Simulation summary

According to r2SCAN ΔSCF on r2SCAN+rVV10 geometries, a surface Zr atom (bonded to 6 O, and to Cl of the adsorbate; 1.3 Å below the adsorbate-free surface's top heavy atom; one of 4 alike) beside reacted GeCl4 (split into Cl3Ge (on O and Zr) and Cl (on Zr)) on bare monoclinic-phase ZrO2 (-111) substrate (0.75 nm⁻² coverage) (remark: its lab check passed, but had no case like this; other products may be lower; less sure for a transition metal in a compound) has a Zr 3d5/2 binding energy shift relative to the substrate peak of 0.06 eV, a Zr 3d5/2 core-level shift excluding final-state screening, relative to the same line of the substrate of 0.07 eV and a Zr 3d5/2 XPS shift due to final-state effects, measured from the substrate's own peak of -0.01 eV.